DFT results

Crystal & Symmetry & System & Theory & Remark & Result \\
\hline
ScRuGe(11-21) slab & P-62m & - & PET-MAD (on structures that it relaxed, not DFT) & - & dissociative adsorption barrier of gas-phase N2 (MLIP, on MLIP-relaxed structures) 0.51 eV; MLIP activation barrier E_a for dissociation of adsorbed N2 at MLIP-optimized geometries 1.50 eV \\
Gd2RuPd & Fm-3m & (110) surface & PET-MAD (on structures that it relaxed, not DFT) & - & dissociative adsorption barrier of gas-phase N2 (MLIP, on MLIP-relaxed structures) 0.22 eV; MLIP activation barrier E_a for dissociation of adsorbed N2 at MLIP-optimized geometries 1.51 eV \\
Y4Sn2C(001) slab & I4/mmm & - & PET-MAD, on structures that it relaxed and DFT didn't & on (001), nearest to Sn & dissociative adsorption barrier of gas-phase N2 (MLIP, on MLIP-relaxed structures) 0.72 eV \\
ThRhSb2(101) slab & P4/nmm & - & PET-MAD, on structures that it relaxed and DFT didn't & on (101), nearest to Rh and Sb & dissociative adsorption barrier of gas-phase N2 (MLIP, on MLIP-relaxed structures) 0.81 eV; MLIP activation barrier E_a for dissociation of adsorbed N2 at MLIP-optimized geometries 1.47 eV; energy of the N2 dissociation transition state, optimised and evaluated with a machine-learned interatomic potential 0.81 eV \\
Mo4TcP5 & Amm2 & (001) surface & PET-MAD (on structures that it relaxed, not DFT) & - & dissociative adsorption barrier of gas-phase N2 (MLIP, on MLIP-relaxed structures) 1.52 eV; MLIP activation barrier E_a for dissociation of adsorbed N2 at MLIP-optimized geometries 2.37 eV \\
ScNi4Cu & P-6m2 & (10-10) surface & PET-MAD, on structures that it relaxed and DFT didn't & on the ScNi side of (10−10), nearest to Ni & dissociative adsorption barrier of gas-phase N2 (MLIP, on MLIP-relaxed structures) 0.10 eV; MLIP activation barrier E_a for dissociation of adsorbed N2 at MLIP-optimized geometries 1.65 eV; energy of the N2 dissociation transition state, optimised and evaluated with a machine-learned interatomic potential 0.10 eV; E_ads(dissociated N2, adjacent fragments, MLIP//MLIP) -1.57 eV \\
CaRu3Rh3P4(20-21) slab & P-6m2 & - & PET-MAD (on structures that it relaxed, not DFT) & - & dissociative adsorption barrier of gas-phase N2 (MLIP, on MLIP-relaxed structures) 1.25 eV; MLIP activation barrier E_a for dissociation of adsorbed N2 at MLIP-optimized geometries 2.51 eV \\
NdRhSi(001) slab & P4/nmm & - & PET-MAD, on structures that it relaxed and DFT didn't & on (001), with the saddle 0.04 eV below the gas & dissociative adsorption barrier of gas-phase N2 (MLIP, on MLIP-relaxed structures) 0.00 eV \\
LaFe2Si2 & I4/mmm & (101) surface & PET-MAD (on structures that it relaxed, not DFT) & - & dissociative adsorption barrier of gas-phase N2 (MLIP, on MLIP-relaxed structures) 0.00 eV; MLIP activation barrier E_a for dissociation of adsorbed N2 at MLIP-optimized geometries 1.30 eV \\
ZrWRu2P2(101) slab & P21/m & - & PET-MAD, on structures that it relaxed and DFT didn't & on (101), nearest to Ru and Zr & dissociative adsorption barrier of gas-phase N2 (MLIP, on MLIP-relaxed structures) 0.61 eV; MLIP activation barrier E_a for dissociation of adsorbed N2 at MLIP-optimized geometries 1.85 eV; energy of the N2 dissociation transition state, optimised and evaluated with a machine-learned interatomic potential 0.61 eV; E_ads(dissociated N2, adjacent fragments, MLIP//MLIP) -0.71 eV \\
HoOsSi & Pnma & (101) surface & PET-MAD (on structures that it relaxed, not DFT) & - & dissociative adsorption barrier of gas-phase N2 (MLIP, on MLIP-relaxed structures) 0.00 eV; MLIP activation barrier E_a for dissociation of adsorbed N2 at MLIP-optimized geometries 1.28 eV \\
NdMgNi2(001) slab & Pmma & - & PET-MAD, on structures that it relaxed and DFT didn't & on (001), nearest to Mg and Ni & dissociative adsorption barrier of gas-phase N2 (MLIP, on MLIP-relaxed structures) 0.15 eV; MLIP activation barrier E_a for dissociation of adsorbed N2 at MLIP-optimized geometries 1.41 eV; energy of the N2 dissociation transition state, optimised and evaluated with a machine-learned interatomic potential 0.15 eV; E_ads(dissociated N2, adjacent fragments, MLIP//MLIP) -0.67 eV \\